Within r2SCAN+rVV10 with HSE06 band edges, MoSe2(0001) contacted by Bi3Se4(0001) (remark: this method failed a lab check: a barrier's change between two metals on one substrate) is found to have an E_c − E_F at the interface of 0.82 eV and an E_F − E_v at the interface of 0.58 eV. Within r2SCAN+rVV10 with dielectric-dependent hybrid r2SCAN band edges, the CdTe(110)/GaAs(110) heterointerface (remark: this method missed its lab check) is found to have a barrier height for holes going from CdTe to GaAs of -0.54 eV and a barrier height for electrons going from GaAs to CdTe of -0.28 eV. Measurements on the interface of GaAs with CdTe find a valence band offset of 0.08 eV (in size, (001) face, average, CdTe(001) on GaAs(001), photoemission) and a conduction band offset of 0.25 eV (in size, average, CdTe(111) on GaAs(001), photoemission). Within r2SCAN with HSE06 band edges, ZrSi in contact with Si(001), with interfacial Sb (remark: this method failed its lab check) is found to have an E_c − E_F at the interface of 0.30 eV and an E_F − E_v at the interface of 0.82 eV. Pb(111) bonded to W2C(111) was studied in r2SCAN+rVV10, where its work of separation W_sep equals 1.95 J/m2, its adhesion energy W_ad (capped at twice the metal's surface energy) equals 0.93 J/m2, its contact angle θ equals 0 ° and its interface spacing equals 1.86 Å.